1. Pt (platinum) (space group Fm-3m), Cu solute substituting for Pt at the 60° dislocation with Burgers vector 1/2⟨110⟩, Burgers vector 1/2⟨110⟩, line along ⟨110⟩, glide plane (111), one defect per 8.3 Å of line: PBEsol (remark: the same calculation in r2SCAN missed its lab check in other metals) segregation energy to the dislocation, sign chosen so that positive means attraction 0.05 eV
2. Ge (germanium) (space group Fd-3m), Pb replacing Ge at the 90° Lomer dislocation, Burgers vector 1/2⟨110⟩, line along ⟨110⟩, glide plane (001), core structure: 5/7 ring, one defect per 16.1 Å of line: HSE06 on r2SCAN geometries (remark: the same calculation in r2SCAN missed its lab check in Si; an electronic state is unsure; the crystal between the cell's cores is strongly sheared) binding energy to the dislocation in charge state 0 (positive = attractive) 0.96 eV
3. AlSb (aluminum antimonide) (space group F-43m), Ga_Al substitutional defect at a 30° Shockley partial with Sb core, Burgers vector 1/6⟨112⟩, line along ⟨110⟩, glide plane (111), core structure: glide set, with its core atoms paired along the line, one defect per 17.5 Å of line: r2SCAN (remark: this method missed its lab check in Si) segregation energy to the dislocation with E<sub>F</sub> at VBM + 0.14 eV, sign chosen so that positive means attraction 0.03 eV, segregation energy to the dislocation with E<sub>F</sub> at VBM + 0.78 eV, sign chosen so that positive means attraction 0.03 eV
4. C (carbon) (space group Fd-3m), Ti replacing C at the 90° Lomer dislocation, Burgers vector 1/2⟨110⟩, line along ⟨110⟩, glide plane (001), core structure: 5/7 ring, one defect per 10.1 Å of line: HSE06 on r2SCAN geometries (remark: the same calculation in r2SCAN missed its lab check in Si; the crystal between the cell's cores is strongly sheared) binding energy to the dislocation in charge state 0 (positive = attractive) 7.02 eV, binding energy to the dislocation in charge state -1 (positive = attractive) 8.25 eV
5. GaAs (gallium arsenide) (space group F-43m), As vacancy at the As core of the 60° perfect dislocation, Burgers vector 1/2⟨110⟩, line along ⟨110⟩, glide plane (111), core structure: glide set, with a 5/7 ring and a single period, one defect per 16.0 Å of line: r2SCAN (remark: this method missed its lab check in Si; includes the potential of a charged line, which depends on the cell) segregation energy from the bulk (charge state +1) to the dislocation core (charge state -1), Fermi level at mid-gap, sign chosen so that positive means attraction 2.61 eV, binding energy to the dislocation in charge state +1 (positive = attractive) 2.37 eV, binding energy to the dislocation in charge state -1 (positive = attractive) 2.80 eV
6. SiC (silicon carbide) (space group P6<sub>3</sub>mc), Ni replacing Si at an edge-type threading dislocation with an a-type Burgers vector, 4H polytype, Burgers vector 1/3⟨11-20⟩, line along [0001], glide plane (1-100), lowest core structure found, one defect per 10.1 Å of line: dielectric-dependent r2SCAN hybrid on r2SCAN geometries (remark: the same calculation in r2SCAN missed its lab check in Si; may not be converged with the cell's size; a better reconstructed core would probably bind less) binding energy to the dislocation in charge state -1 (positive = attractive) 2.41 eV
7. W (tungsten) (space group Im-3m), tungsten interstitial at a 71° mixed dislocation with Burgers vector b = 1/2⟨111⟩, Burgers vector 1/2⟨111⟩, line along ⟨111⟩, glide plane (110), one defect per 8.2 Å of line: r2SCAN on PBEsol geometries (remark: this method missed its lab check; may not be converged with the cell's size) segregation energy to the dislocation, sign chosen so that positive means attraction 9.75 eV
8. InP (indium phosphide) (space group F-43m), Ti_In at the In core of the 90° Shockley partial dislocation, Burgers vector 1/6⟨112⟩, line along ⟨110⟩, glide plane (111), core structure: glide set, with the double-period reconstruction, one defect per 16.7 Å of line: HSE06 on r2SCAN geometries (remark: the same calculation in r2SCAN missed its lab check in Si; includes the potential of a charged line, which depends on the cell) defect–dislocation binding energy (>0 attractive), Fermi level 64% up the band gap, core charge +1, bulk charge 0 0.36 eV, binding energy to the dislocation in charge state +1 (positive = attractive) 0.64 eV
9. GaN (gallium nitride) (space group P6<sub>3</sub>mc), Ti replacing Ga at an edge-type threading dislocation with an a-type Burgers vector, Burgers vector 1/3⟨11-20⟩, line along [0001], glide plane (1-100), core structure: 8 ring, one defect per 10.4 Å of line: dielectric-dependent r2SCAN hybrid on r2SCAN geometries (remark: the same calculation in r2SCAN missed its lab check in Si; the clean core has a lower form, which was corrected for; the core shifts or is rebuilt, so it depends on the defects' spacing) binding energy to the dislocation in charge state +1 (positive = attractive) 0.82 eV
10. Ta (space group Im-3m), interstitial H at the 1/2⟨111⟩ 71° mixed dislocation, Burgers vector 1/2⟨111⟩, line along ⟨111⟩, glide plane (110), one defect per 8.5 Å of line: RPBE on PBEsol geometries (remark: the same calculation in r2SCAN missed its lab check) segregation energy to the dislocation, sign chosen so that positive means attraction 0.16 eV
11. Si (space group Fd-3m), Se on Si's site at the 30° Shockley partial, Burgers vector 1/6⟨112⟩, line along ⟨110⟩, glide plane (111), core structure: glide set, with its core atoms paired along the line, one defect per 15.4 Å of line: r2SCAN (remark: this method missed its lab check) segregation energy to the dislocation with E<sub>F</sub> at VBM + 0.14 eV, sign chosen so that positive means attraction 0.55 eV, segregation energy to the dislocation with E<sub>F</sub> at VBM + 0.73 eV, sign chosen so that positive means attraction 0.95 eV
12. GaSb (gallium antimonide) (space group F-43m), B_Ga at the Ga core of the 90° Shockley partial dislocation, Burgers vector 1/6⟨112⟩, line along ⟨110⟩, glide plane (111), core structure: glide set, with the double-period reconstruction, one defect per 17.3 Å of line: r2SCAN (remark: this method missed its lab check in Si) segregation energy to the dislocation with E<sub>F</sub> at VBM + 0.07 eV, sign chosen so that positive means attraction 0.44 eV, segregation energy to the dislocation with E<sub>F</sub> at VBM + 0.37 eV, sign chosen so that positive means attraction 0.44 eV
13. GaP (space group F-43m), In on Ga's site at the P core of the 90° Shockley partial, Burgers vector 1/6⟨112⟩, line along ⟨110⟩, glide plane (111), core structure: glide set, with the double-period reconstruction, one defect per 15.4 Å of line: dielectric-dependent r2SCAN hybrid on r2SCAN geometries (remark: the same calculation in r2SCAN missed its lab check in Si; the core shifts or is rebuilt, so it depends on the defects' spacing; includes the potential of a charged line, which depends on the cell) segregation energy from the bulk (charge state 0) to the dislocation core (charge state -2), Fermi level at mid-gap, sign chosen so that positive means attraction 0.64 eV
14. BAs (boron arsenide) (space group F-43m), O interstitial at the As-core 90° Shockley partial dislocation, Burgers vector 1/6⟨112⟩, line along ⟨110⟩, glide plane (111), core structure: glide set, with the double-period reconstruction, one defect per 13.5 Å of line: HSE06 on r2SCAN geometries (remark: the same calculation in r2SCAN missed its lab check in Si; the clean core has a lower form, which was corrected for; the core shifts or is rebuilt, so it depends on the defects' spacing; includes the potential of a charged line, which depends on the cell) segregation energy to the dislocation with E<sub>F</sub> at VBM + 0.13 eV, sign chosen so that positive means attraction 2.17 eV, segregation energy to the dislocation with E<sub>F</sub> at VBM + 0.89 eV, sign chosen so that positive means attraction 2.29 eV
15. Al (aluminum) (space group Fm-3m), Ga solute substituting for Al at the 60° dislocation with Burgers vector 1/2⟨110⟩, Burgers vector 1/2⟨110⟩, line along ⟨110⟩, glide plane (111), one defect per 8.5 Å of line: r2SCAN on PBEsol geometries (remark: this method missed its lab check) segregation energy to the dislocation, sign chosen so that positive means attraction 0.09 eV
16. ZnS (zinc sulfide) (space group F-43m), Li substituting for Zn at an undissociated screw dislocation, Burgers vector 1/2⟨110⟩, line along ⟨110⟩, core structure: shuffle set, in the middle of a six-membered ring, one defect per 15.2 Å of line: HSE06 on r2SCAN geometries (remark: the same calculation in r2SCAN missed its lab check in Si) segregation energy to the dislocation with E<sub>F</sub> at VBM + 0.13 eV, sign chosen so that positive means attraction 0.54 eV, segregation energy to the dislocation with E<sub>F</sub> at VBM + 3.19 eV, sign chosen so that positive means attraction 0.44 eV
17. ZnO (zinc oxide) (space group P6<sub>3</sub>mc), oxygen vacancy at the mixed (a+c) threading dislocation, Burgers vector 1/3⟨11-23⟩, line along [0001], glide plane (1-100), lowest core structure found, one defect per 10.4 Å of line: r2SCAN (remark: this method missed its lab check in Si; may not be converged with the cell's size) segregation energy to the dislocation with E<sub>F</sub> at VBM + 0.11 eV, sign chosen so that positive means attraction 1.92 eV, segregation energy to the dislocation with E<sub>F</sub> at VBM + 1.19 eV, sign chosen so that positive means attraction 0.94 eV
18. AlAs (aluminum arsenide) (space group F-43m), O_As substitutional defect at a 90° Shockley partial with Al core, Burgers vector 1/6⟨112⟩, line along ⟨110⟩, glide plane (111), core structure: glide set, with the double-period reconstruction, one defect per 16.1 Å of line: dielectric-dependent r2SCAN hybrid on r2SCAN geometries (remark: the same calculation in r2SCAN missed its lab check in Si; includes the potential of a charged line, which depends on the cell) binding energy to the dislocation in charge state +1 (positive = attractive) 1.52 eV
19. CdTe (cadmium telluride) (space group F-43m), Na_i at the Cd core of the interstitial Frank partial dislocation, Burgers vector 1/3⟨111⟩, line along ⟨110⟩, fault plane (111), lowest core structure found, one defect per 18.5 Å of line: dielectric-dependent r2SCAN hybrid on r2SCAN geometries (remark: the same calculation in r2SCAN missed its lab check in Si; the core shifts or is rebuilt, so it depends on the defects' spacing; includes the potential of a charged line, which depends on the cell) binding energy to the dislocation in charge state +1 (positive = attractive) 0.51 eV
20. Nb (niobium) (space group Im-3m), Ga_Nb at the 1/2⟨111⟩ screw dislocation, Burgers vector 1/2⟨111⟩, line along ⟨111⟩, one defect per 8.5 Å of line: r2SCAN on PBEsol geometries (remark: this method missed its lab check in other metals) segregation energy to the dislocation, sign chosen so that positive means attraction 0.12 eV
21. Au (gold) (space group Fm-3m), vacant Au lattice site at the 1/2⟨110⟩ 60° dislocation, Burgers vector 1/2⟨110⟩, line along ⟨110⟩, glide plane (111), one defect per 8.7 Å of line: PBEsol (remark: the same calculation in r2SCAN missed its lab check in other metals) segregation energy to the dislocation, sign chosen so that positive means attraction 0.08 eV
22. AlN (space group P63mc), Ni on Al's site at the threading mixed (a+c) dislocation, Burgers vector 1/3⟨11-23⟩, line along [0001], glide plane (1-100), lowest core structure found, one defect per 10.0 Å of line: r2SCAN (remark: this method missed its lab check in Si; may not be converged with the cell's size) segregation energy to the dislocation with E<sub>F</sub> at VBM + 0.9 eV, sign chosen so that positive means attraction 1.96 eV, segregation energy to the dislocation with E<sub>F</sub> at VBM + 3.58 eV, sign chosen so that positive means attraction 2.57 eV